DFT results

## amorphous SiO2 with 4.1 OH per nm², surface O atom (bonded to Si, and to Al of the adsorbate; 0.4 Å below the adsorbate-free surface's top heavy atom) beside reacted Al(NMe2)3 (turned into C6H20AlN3 (with H2 from the slab, on O)), coverage 0.69 per nm²
r2SCAN+rVV10 results
remark: one small patch, and a learned potential made the glass; the surface is metastable, as it has a lower form; other products may be lower
d_O-Si: 1.59 Å
d(O–Al_ads): 1.71 Å